DFT results

Within DFT-r2SCAN, α-calcium pentafluoroaluminate [C2/c] is found to have a shear modulus of 40 GPa and a Young's modulus of 105 GPa.

Within r2SCAN+rVV10, RaSnO3 [P63/mmc] is found to have a shear modulus of 77 GPa and a Young's modulus of 195 GPa.

GdTi16Ge15O47N [P1] was studied in r2SCAN+U+rVV10, where its shear modulus equals 30 GPa and its Young's modulus equals 77 GPa.

Within r2SCAN+U, SrV4O9 [P4/n] is found to have a shear modulus of 40 GPa and a Young's modulus of 96 GPa.

Within r2SCAN+rVV10, orthorhombic Li3SbS4 (lithium tetrathioantimonate) [Pmn21] is found to have a shear modulus of 14 GPa and a Young's modulus of 36 GPa.

orthorhombic Os3FeMn [Cmcm] was studied in DFT-r2SCAN, where its shear modulus equals 157 GPa and its Young's modulus equals 396 GPa.

Within DFT-r2SCAN, orthorhombic CaC4 [Cmcm] is found to have a shear modulus of 57 GPa and a Young's modulus of 147 GPa.

monoclinic TiAc2O5 [P21/c] was studied in DFT-r2SCAN, where its shear modulus equals 40 GPa and its Young's modulus equals 107 GPa.